Calculated properties

According to transition-state theory on rev-vdW-DF2//r2SCAN+rVV10 (no better than guessing on published processes), the initial uptake of bis(N,N'-diisopropylacetamidinato)manganese with no inhibitor on clean Cu(111) vs. amorphous SiO2 with 4.1 OH/nm² (partial pressure of the precursor: 10 Pa) (remark: this method missed its lab check on sticking probabilities; first steps on ideal surfaces, not a film's selectivity; one patch of a glass that a learned potential made; the slab has a lower form; this approach missed its lab check on selectivity; uptake on Cu(111) may be too high; uptake on SiO2 may be too high) has a log10 of the uptake rate ratio of Cu(111) to SiO2 at 150 °C of 0.0 and a log10 of the uptake rate ratio of Cu(111) to SiO2 at 250 °C of -0.7.